DFT results

* Sr2PbO2S2 [C2/m]: r2SCAN density 5.409 g/cm³, mean distance to the nearest neighbour 2.373 Å, lattice constant a 12.33 Å, lattice constant b 3.916 Å, lattice constant c 7.131 Å, β of the conventional cell 121.4 °
* Ba$_2$PtCu [R3m, rhombohedral]: PET-OMAD-S (machine-learned potential) volume 36 Å³/atom
* Al7AsSb6 [I-4m2]: HSE06 calculated smallest direct gap 1.562 eV, hole mass (harmonic mean over directions) 0.205 m_e
* BaLi$_4$Bi$_2$ [R-3m, rhombohedral]: PET-OMat-S (machine-learned potential) (remark: without LO-TO splitting) highest zone-center phonon frequency 338 cm-1